4H-SiC [#186], vanadium incorporated on the silicon sublattice, 4H polytype, charge -1, spin 1, on the quasi-cubic site of Si, about C3v symmetry, nucleus: V with 4 C at 2.02 to 2.06 Å, part of the defect and with the most spin by DD-PBE0 on HSE06 geometries (remark: transition-metal guests' couplings missed their lab check; the orbital term is left out, and may be large) → Fermi contact contribution to the ⁵¹V hyperfine coupling -66.8 MHz, ⁵¹V anisotropic hyperfine coupling constant b (A∥ = A_iso + 2b) 6.45 MHz